compound & space group & method & density of states within about 0.4 eV of the Fermi level [states/eV per atom] \\
\hline
ordered SnS$_{1.2}$Te$_{0.8}$ & P3m1 & TM & 0.274 \\